Calculated properties

At the r2SCAN+rVV10 level, atomic H adsorbed on Si(100)-(2×1), with one NH2 and one H on each dimer, and every NH2 on the same side of the row (coverage 0.85 per nm²) (remark: a self-trapped state could be lower; the gap nearly closes, so it's sensitive to the cell and method) shows a shortest bond from adsorbate H to surface N of 1.02 Å.
At the r2SCAN+rVV10 level, atomic H adsorbed on GaN(0001), with three Cl for every four top Ga atoms (coverage 0.95 per nm²) (remark: the slab has an unscreened polarization field; a bond of the surface opens) shows a shortest bond from adsorbate H to surface N of 1.03 Å.